Calculated properties

monoclinic zirconia, Ir replacing Zr (Ir_Zr), total magnetic moment 4 μB for q = +3 and 3 μB for q = +2 by HISS (remark: the spin is unsure; the host itself traps this carrier about as well; this method missed its lab check) => (3+/2+) CTL above the VBM 0.77 eV, (3+/2+) CTL below the CBM 5.37 eV
gallium phosphide (GaP), P self-interstitial (P_i), overall spin moment 0 μB when the defect charge is +1, 1 μB when it is 0, metastable arrangement when it is 0 by DFT-HSE06 => (+/0) CTL above the VBM 1.64 eV, (+/0) CTL below the CBM 0.62 eV
alpha-quartz silica (P3_221), Zr replacing Si neighboring an interstitial Li atom (Zr_Si–Li_i), most favourable atomic arrangement for each defect charge by DFT-HSE06 (remark: not checked against measurements) => (+/0) CTL above the VBM 6.00 eV, shift per unit pressure of the (+1/0) defect level measured from the valence band edge, ET − EV 168 meV/GPa, pressure coefficient of the (+1/0) transition level relative to the conduction band, as depth below the CBM -63 meV/GPa
rutile MgF2 (P42/mnm), interstitial Fe by r2SCAN with HSE06 band edges (remark: a lower state may be missing; less sure for a partly filled d or f shell; an unsure finite-size correction; the host's gap may be too narrow) => (3+/2+) CTL above the VBM 2.62 eV, (3+/2+) CTL below the CBM 6.85 eV, (2+/+) CTL above the VBM 5.79 eV, (2+/+) CTL below the CBM 3.68 eV
GaAlSb2 (P-4m2), Be replacing Ga (Be_Ga), alloy with ordered site occupancies by HSE06 + a hydrogenic model with r2SCAN's band mass (remark: spin-orbit coupling matters here, and is left out; not checked against measurements) => (0/-) CTL above the VBM 0.02 eV, (0/-) CTL below the CBM 1.07 eV
zinc oxide (ZnO), Na replacing Zn neighboring Na replacing Zn (Na_Zn–Na_Zn), most favourable atomic arrangement for each defect charge by DFT-HSE06 (remark: the pair may not be bound; not checked against measurements) => (-/2-) CTL above the VBM 1.09 eV, shift per unit pressure of the (-1/-2) defect level measured from the valence band edge, ET − EV -9 meV/GPa, pressure coefficient of the (-1/-2) transition level relative to the conduction band, as depth below the CBM 25 meV/GPa
zinc-blende cadmium sulfide, Pt replacing Cd (Pt_Cd) by r2SCAN with HSE06 band edges (remark: spin-orbit coupling matters here, and is left out; less sure for a partly filled d or f shell) => (+/0) CTL above the VBM 0.95 eV, (+/0) CTL below the CBM 1.16 eV, (0/-) CTL above the VBM 1.76 eV, (0/-) CTL below the CBM 0.34 eV
Ru interstitial in a-GeSe, averaged over cells with only the lowest-energy site of each counted by r2SCAN+rVV10 on r2SCAN geometries (remark: not checked against measurements; a learned potential made the glass; charge or spin leaves the guest in some cells; an electronic state is unsure) => (0/-) CTL above the VBM 0.65 eV
calcium fluoride (CaF2) (Fm-3m), F self-interstitial (F_i), total magnetic moment 1 μB for q = 0 and 0 μB for q = -1 by DFT-HSE06 => (0/-) CTL above the VBM 1.98 eV, (0/-) CTL below the CBM 7.47 eV
bixbyite In2O3 (Ia-3), interstitial H next to interstitial O, net spin 1 μB at charge +2 and 0 μB at charge +1, in a metastable form at charge +1 by DFT-HSE06 (remark: the pair isn't bound at some charges) => (2+/+) CTL above the VBM 0.69 eV, (2+/+) CTL below the CBM 1.92 eV
sphalerite (zinc sulfide), S antisite on the Zn site (S_Zn), total magnetic moment 0 μB for q = +2 and 1 μB for q = +1 by HISS (remark: the spin is unsure; this method missed its lab check) => (2+/+) CTL above the VBM 0.56 eV, (2+/+) CTL below the CBM 3.36 eV
magnesium oxide (MgO), Ni replacing Mg (Ni_Mg), total magnetic moment 1 μB for q = +1 and 2 μB for q = 0 by HISS (remark: this method missed its lab check) => (+/0) CTL above the VBM 1.28 eV, (+/0) CTL below the CBM 6.53 eV